Computed values

At the r2SCAN meta-GGA level, Mg$_3$Ga$_9$As$_{11}$ (R3m, #160) shows a bulk modulus K of 66 GPa.
According to PET-MAD, on structures that it relaxed and DFT didn't, a (201)-oriented surface of La$_6$Nd$_4$Ir$_{23}$ (C2/m, #12) (remark: on (201), next to Ir, La and Nd) has a N$_2$ dissociation barrier starting from the gas-phase molecule, with energies and relaxed structures from a machine-learned interatomic potential of 0.10 eV, a dissociation barrier of adsorbed N$_2$ (MLIP, on MLIP-relaxed structures) of 1.28 eV, a transition-state energy for N$_2$ dissociation (MLIP energies and geometries) of 0.10 eV and a machine-learned force field (MLFF) energy of side-by-side N$_2$ dissociation products at MLFF-optimized geometries of -0.57 eV.
At the r2SCAN+rVV10 level, the (10-12) surface of Na3SeS2 (P-62m) shows a surface energy per unit area of 0.44 J/m².
At the r2SCAN meta-GGA level, BaSr4O5 (P-3m1) shows an E$_{form}$ of -2.92 eV per atom.
At the r2SCAN meta-GGA level, Nd11Ni4In9 (Cmmm) shows a volumetric mass density of 7.68 g cm⁻³, a decomposition energy ΔE$_d$ (compound minus competing phases) of -8 meV per atom and a density of states at the Fermi level of 0.57 per eV per atom.
According to HSE06 hybrid DFT, Ti$_3$O$_3$N$_2$ (Cmc2$_1$, #36) has a net magnetic moment μ of 0.00 μB per atom.
According to r2SCAN+rVV10, Na$_3$LuY$_2$(P$_2$S$_6$)$_3$ (P-1, #2) has a volumetric mass density of 3.00 g cm⁻³, a decomposition energy ΔE$_d$ (compound minus competing phases) of 0 meV per atom and a cohesive energy per atom of 4.18 eV per atom.
At the r2SCAN+rVV10 level, Hf$_5$Ti$_{11}$O$_{32}$ (I-4m2, #119) shows an E$_{form}$ of -3.49 eV per atom.